Computed values

Crystal & System & Functional & Remark & Thermochemical reaction threshold ΔE(0 K) [eV] \\
\hline
gas-phase dissociative ionization e⁻ + Rh(hfac)(C2H4) → Rh(C2H4)⁺ + hfac + 2 e⁻ & hfac: hexafluoroacetylacetonato & r2SCAN-D4//ωB97X-D3(BJ) & not checked against measurements & 11.13 \\
gas-phase dissociative ionization e⁻ + FeCp → Fe⁺ + Cp + 2 e⁻ & - & r2SCAN-D4//ωB97X-D3(BJ) & not checked against measurements; a ground state's spin is unsure & 10.64 \\
the gas-phase dissociative electron attachment e⁻ + SnMe(SiH3) → Sn(SiH3) + CH3⁻ & - & PBE0-D3(BJ)//ωB97X-D3(BJ) & not checked against measurements & 2.30 \\
formation of the AsH$_3$⁺/InCl$_3$⁻ ion pair in electron collisions with free InCl$_3$(AsH$_3$) molecules & - & CCSD(T)//ωB97X-D3(BJ) & not checked against measurements & 7.86 \\
gas-phase ion-pair formation e⁻ + W(OMe)4 → W(OMe)3⁺ + OCH3⁻ + e⁻ & - & PBE0-D3(BJ)//ωB97X-D3(BJ) & not checked against measurements & 8.01 \\
the gas-phase ion-pair formation e⁻ + Ga(NCO) → Ga⁺ + NCO⁻ + e⁻ & - & B2GP-PLYP-D3(BJ)//ωB97X-D3(BJ) & not checked against measurements & 7.13 \\
reaction TaF$_3$(OH)(g) + e⁻ → TaF$_2$(OH)(g) + F⁻(g) & - & ωB97M-V//ωB97X-D3(BJ) & not checked against measurements & 2.33 \\
gas-phase dissociative ionization e⁻ + Ir(allyl)(CO)2 → Ir(CO)2⁺ + allyl + 2 e⁻ & - & ωB97M-V//ωB97X-D3(BJ) & not checked against measurements; a ground state's spin is unsure & 11.83 \\
the gas-phase dissociative ionization e⁻ + MgH(NHMe) → Mg(NHMe)⁺ + H + 2 e⁻ & - & B2GP-PLYP-D3(BJ)//ωB97X-D3(BJ) & not checked against measurements & 9.88 \\
dissociative (e,2e) ionization of gas-phase Sn(OH) to Sn⁺ and neutral OH & - & PBE0-D3(BJ)//ωB97X-D3(BJ) & not checked against measurements & 10.79 \\
gas-phase ion-pair formation e⁻ + LiCp → Li⁺ + Cp⁻ + e⁻ & - & CCSD(T)//ωB97X-D3(BJ) & not checked against measurements & 7.26 \\
gas-phase dissociative electron attachment e⁻ + YHEt2 → YHEt⁻ + C2H5 & - & B2GP-PLYP-D3(BJ)//ωB97X-D3(BJ) & not checked against measurements & 1.91 \\
dissociative electron attachment to gas-phase HfH$_4$ yielding HfH$_3$⁻ + H & - & r2SCAN-D4//ωB97X-D3(BJ) & not checked against measurements; a ground state's spin is unsure & 2.66 \\
formation of the CO⁺/Ru(C$_2$H$_4$)(CO)$_3$⁻ ion pair in electron collisions with free Ru(C$_2$H$_4$)(CO)$_4$ molecules & - & B2GP-PLYP-D3(BJ)//ωB97X-D3(BJ) & not checked against measurements & 13.77 \\
gas-phase dissociative electron attachment e⁻ + ZnCl(Me-amd) → ZnCl⁻ + Me-amd & Me-amd: N,N'-dimethylacetamidinato & B2GP-PLYP-D3(BJ)//ωB97X-D3(BJ) & not checked against measurements & 1.73 \\
reaction BFCl$_2$(g) + e⁻ → BCl$_2$(g) + F⁻(g) & - & ωB97M-V//ωB97X-D3(BJ) & not checked against measurements & 3.83 \\